First-principles data

According to r²SCAN+rVV10, one Cs atom on a free-standing octahedral (1T) PtSe2 monolayer missing one Se atom from the upper face and a nearest Se atom from the lower face (remark: not checked against measurements) has an energy barrier for passing through the monolayer from the landing site of 3.58 eV. At the optB88-vdW on rev-vdW-DF2 geometries level, an ordered monolayer of the sulfonic acid C4H10O3S (R-SO3H → RSO3* + H*, R = butyl, H* on a surface anion) on bare α-Al2O3(1-102) slab (remark: this kind of calculation missed its lab check) shows a surface coverage giving the lowest energy per molecule, out of 2.74 and 4.11 of 4.11 molecules/nm². At the LAK ΔSCF on r²SCAN geometries level, an N atom (bonded to 6 Ti at 2.02 to 2.15 Å; 3.0 Å from the defect's centre; 2.1 Å into the electrode from the electrode's outer plane) at C on N's site (in the electrode's outer plane) in a stack of MIM structure with a monoclinic HfO2(010) dielectric and TiN(001) electrodes (remark: atoms' shifts narrowly missed their lab check; one small model of the interface; the stack has a lower, rebuilt form) shows a ΔE_B(N 1s) relative to the same atom in the defect-free system of -0.07 eV. At the HSE06 on r²SCAN geometries level, an O atom (bonded to 2 In and 2 Zn; 3.75 Å from the defect) at interstitial H (charge +1; as a hydroxyl; nearest metals Zn at 2.4 Å, Zn at 2.5 Å, Zn at 2.5 Å, In at 2.8 Å and Zn at 2.9 Å) in a-InZnO (In:Zn = 2:1) (remark: such values missed their lab check; a learned potential made the glass) shows an electric quadrupole coupling constant C_Q of the O-17 nucleus of 1.73 MHz. At the harmonic transition-state theory on RPBE//rev-vdW-DF2 level, CH3CH(CH3)OH* → CH3CH(CH3)O* + H* on acac-precovered Rh(111) (1.9 acac/nm²) (1.57 nm² cell, acac: acetylacetonate) (remark: the barrier may be too high, as the path starts above the reactants' lowest state; any barrier to entering the layer is left out; may be too fast, as any rise to the separated fragments isn't counted) shows a log10(reaction probability per collision from the gas) at 300 °C, site blocking by the layer ignored of -16.2. According to HSE06, the Ti_Hf–F_i center in monoclinic hafnium dioxide (space group P21/c, #14) (charge -2, spin 1/2, about C1 symmetry, nucleus: F with 3 Hf at 2.19 to 2.37 Å and 5 O at 2.28 to 2.52 Å, part of the defect, 3.25 Å from the atom with the most spin) (remark: in a test radical the isotropic part was over 25% off the all-electron value) has a smallest-magnitude ¹⁹F HFC tensor principal component of -3.67 MHz, an intermediate-magnitude principal value of the ¹⁹F hyperfine tensor of -4.83 MHz, a ¹⁹F hyperfine A-tensor eigenvalue with the largest absolute value of 5.00 MHz and a core-polarisation correction to a_iso(¹⁹F) of -0.97 MHz. At the PBEsol on HSE06 geometries level, Ni on Ti's site in rutile TiO2 (space group P42/mnm) (charge +1, spin 1/2, about C1 symmetry, nucleus: O with 1 Ni at 1.85 Å and 2 Ti at 2.19 to 2.24 Å, with the most spin) (remark: this charge is never the stable one; the ground state is unsure) shows an isotropic hyperfine parameter a for ¹⁷O of -17.5 MHz, a ¹⁷O dipolar hyperfine coupling T (A∥ = a_iso + 2T) of -69.8 MHz, a ¹⁷O nuclear quadrupole coupling e²Qq/h of -2.14 MHz and an integrated spin magnetization in the atom's Voronoi volume of 0.494 electrons. At the r²SCAN level, Pt at an Ni site in a-Ni50Ta50 (mean over sites) (remark: not checked against measurements; a learned potential made the glass; only 2 sites gave a value) shows an E_sub with μ_Pt and μ_Ni set to the bulk elements of -0.65 eV.